First-principles data

When Sc3Au2Zn (P4/mmm) is calculated with PBEsol, the DOS near EF (about ±0.2 eV) is 0.780 states/eV per atom, the Hill shear modulus is 41.25 GPa, the isotropic Young's modulus in the Voigt–Reuss–Hill (VRH) scheme is 109.2 GPa, the elastic stiffness coefficient c11 is 137.3 GPa, the elastic stiffness coefficient c12 is 87.17 GPa and the elastic stiffness coefficient c13 is 89.39 GPa.
When ordered Mg0.8Zn0.2O (C2/m) is calculated with AM05, the directional harmonic mean hole mass ⟨1/mh*⟩⁻¹ is 1.216 m0.
When ScInGaN3 (P3m1) (at 3 GPa) is calculated with PET-MAD-S 1.6 (machine-learned potential), the Tr(κL)/3 at 300 K is 6.830 W/(m K), the in-plane (⊥ c) lattice thermal conductivity at 300 K is 6.919 W/(m K), the κL along the c axis at 300 K is 6.653 W/(m K) and the isotopically pure lattice thermal conductivity κ_pure at 300 K, averaged over x, y and z is 6.845 W/(m K).
We ran SevenNet-0+D3(BJ) (machine-learned potential) on ordered Cd0.8Mg0.2S0.6Te0.4 (R3m) and found that its V/N is 28.1 A^3/atom.
We ran r2SCAN+D3(BJ) on Nb2O3S (Pm) and found that its theoretical band gap is 0.00 eV.
We ran LDA on SrN6 (Fddd) (remark: doubtful: it includes the strain energy of another functional's geometry) and found that its ΔHf is -0.47 eV/atom. In the lab, it shows a formation enthalpy of 8.8 kJ/mol, or 0.013 eV/atom (298 K).
When AgLi2PS2Se2 (Fmm2) is calculated with PBEsol, the incompressibility is 39 GPa.
We ran SG4 on IrPtSn4 (P4/mmm) (+1.6% biaxial strain in the (001) plane) (remark: doubtful) and found that its total energy per atom referenced to zero strain is 6.320 meV per atom.